r²SCAN+rVV10 predicts that the (123) surface of Ag2ZnSnS4 (I-4) (remark: may be polar) has a surface energy σ of 0.7 J/m2.